Q: What does RPBE-D3//r²SCAN+rVV10 give for acetic acid adsorbed on GaN(0001), with three F for every four top Ga atoms (associative (non-dissociative) adsorption at 0.95 nm⁻²) (remark: not checked against measurements; the slab has an unscreened polarization field; a bond of the surface opens)?
A: The E_slab+ads − E_slab − E_ads,free is -1.76 eV.

Task: estimate the optB86b-vdW on r²SCAN geometries result for dissolved Cd in Ti5Si3 (P63/mcm) (rich limits set by the pure elements or spontaneous vacancies, ignoring other compounds) (remark: not checked against measurements; this route is in doubt).
Answer: equilibrium interstitial diffusion activation energy Q in the Ti-rich limit, measured from its lowest-energy site 2.66 eV and equilibrium interstitial diffusion activation energy Q in the Si-rich limit, measured from its lowest-energy site 2.86 eV

Q: What does r²SCAN+rVV10 give for a surface O atom (bonded to Si, and to Bi of the adsorbate; 0.4 Å below the adsorbate-free surface's top heavy atom) beside the adsorbed product of the step O-BiCl2* + Sb(SiMe3)3 → O-BiCl(Sb(SiMe3)2)* + SiMe3Cl (earlier: BiCl3 binds at O-H and loses Cl as HCl) on α-cristobalite SiO2(101) with 4.9 Q³ silanols/nm² (coverage 0.61 × 10¹⁴ cm⁻²) (remark: the product may have lower forms)?
A: The r(O-Si) is 1.59 angstrom and the O–Bi bond length to the adsorbate is 2.07 angstrom.

Task: estimate the HSE06 on r²SCAN geometries result for an O atom (bonded to 2 In and 1 Zn; to 2 In and 2 Zn without the defect; 3.03 Å from the defect) at interstitial H (charge -1; as a hydroxyl; nearest metals Zn at 2.4 Å, Zn at 2.7 Å, Zn at 2.7 Å, In at 2.8 Å and In at 2.9 Å) in amorphous In-Zn oxide (In:Zn = 2:1) (remark: such values missed their lab check; a learned potential made the glass; it may ionize in a larger cell; metals trap two of the electrons, and in HSE06 such forms are almost never as stable as charge +1; includes a lasting rearrangement of the glass).
Answer: ¹⁷O quadrupole coupling constant (C_Q) 5.44 MHz

Q: What does rev-vdW-DF2 give for the reaction H2* → 2 H* on Al/Ir-terminated IrAl(110) precovered with 3.9 Al per nm² (cell cross-section 1.02 nm^2) (remark: this method missed its lab check on clean surfaces' barriers; the clean surface's value is doubtful; it binds differently on the clean surface)?
A: The transition-state destabilisation relative to the clean surface, both energies referenced to the gas (positive = less stable) is 1.03 eV.

Q: What does LAK on r²SCAN geometries give for an O atom (bonded to 1 In, 1 Ga and 1 Zn; 2.11 Å from the defect) at interstitial H (charge +1; as a hydroxyl; nearest metals Ga at 2.5 Å, In at 2.5 Å, Ga at 2.8 Å, Zn at 2.9 Å and In at 2.9 Å) in amorphous indium gallium zinc oxide with an atomic ratio of In:Ga:Zn = 2:1:3 (remark: such values missed their lab check; a learned potential made the glass)?
A: The ¹⁷O quadrupole coupling constant (C_Q) is 4.27 MHz.

Task: estimate the ωB97X-D3(BJ) result for the gas-phase oxidative addition Rh(C2H4)2(acac) + H2S → RhH(C2H4)2(acac)(SH) (acac: acetylacetonate).
Answer: Rh Hirshfeld charge (first reactant) 0.36 e, length of the reacting S–H bond in the second reactant 1.34 angstrom, S–H Mayer bond order in the second reactant (reacting bond) 0.99 and Hirshfeld atomic charge q(S) in the second reactant -0.13 e

Q: What does ωB97M-V/C-PCM//B3LYP-D4 give for the aqueous cleavage of the Hf-O bond of HfF3-OSi(OH)3 (a cluster model of a silicate of Hf) by H3PO4 (3 further explicit waters, etchant at 1 mol/L, a path on which the metal first binds the new group) (remark: this method missed its lab check; includes the metal's uptake of water; the metal may hold too few waters; forms with a further bridge, which can be much lower, were left out)?
A: The free energy of the Hf–O bond-breaking transition state TS4 relative to the isolated reactants at 25 °C is -101.2 kJ mol⁻¹.

Q: What does DFT (r2SCAN) give for an extra La atom in amorphous Ta2N (relaxed from the largest voids, mean over sites) (remark: this method missed its lab check; a learned potential made the glass; other atoms move most in some hops; an estimate, as the glass settled further at some sites; single hops understate the barrier to diffusion)?
A: The dissolution energy at the saddle point of the lowest-barrier hop, relative to bulk La is 3.53 eV.

Task: estimate the PBEsol on rescaled r²SCAN geometries result for an extra O atom in amorphous Hf41Si11N48 (in one cell, at the most stable site, with nearby atoms Hf 2.05, Hf 2.05, Hf 2.18 Å away, without zero-point energy) (remark: not checked against measurements; a most stable site has a host atom moved to another place, and a lower one may have been missed; a learned potential made the glass).
Answer: energy of solution per solute atom at the most favorable site with respect to gas-phase triplet O2 -5.32 eV

Q: What does ωB97X-D3(BJ) give for gaseous CrO2(OH)(OiPr)⁺ (doublet, cation of: hydroxo(isopropoxo)dioxochromium) (remark: the ion is at best metastable)?
A: The integrated spin density on the OH ligand (Hirshfeld partitioning) is 0.00 and the spin population on the O-i-Pr fragment from Hirshfeld analysis is 0.97.

Task: estimate the G0W0@ωB97X-D3(BJ)//ωB97X-D3(BJ) result for gaseous RhClBr (name: bromochlororhodium) (remark: not checked against measurements).
Answer: binding energy of the occupied level numbered 1 from the HOMO, degenerate sets counted once 10.4 eV, binding energy of the occupied level numbered 2 from the HOMO, degenerate sets counted once 10.5 eV, binding energy of the occupied level numbered 3 from the HOMO, degenerate sets counted once 10.8 eV, binding energy of the occupied level numbered 4 from the HOMO, degenerate sets counted once 11.8 eV, binding energy of the occupied level numbered 5 from the HOMO, degenerate sets counted once 11.8 eV and binding energy of the occupied level numbered 6 from the HOMO, degenerate sets counted once 12.0 eV